DFT results

At the DD-RSH-CAM level, an interstitial nitrogen atom in rock-salt PbSe (Fm-3m, No. 225) shows a shortest N–Se bond length, q = -1 of 1.85 Å.